First-principles data

crystal & case & theory & remark & initial-state O 1s binding-energy shift (relative to its element's mean in the defect-free film) [eV] & initial-state O 1s binding-energy shift (relative to the same atom without the defect) [eV] \\
\hline
amorphous InGaZnO4 (a-InGaZnO4) & O atom (bonded to 1 In, 2 Ga and 1 Zn; 3.67 Å from the defect) at an O vacancy holding two H (charge 0; as two H on metals; the missing O was bonded to 2 Ga and 1 Zn; nearest metals Ga at 1.9 Å, Zn at 2.1 Å, Ga at 2.5 Å, Ga at 3.1 Å and Zn at 3.4 Å) & DFT (r2SCAN) & not checked against measurements; a learned potential made the glass; with the core hole its sign may differ & -0.08 & -0.31 \\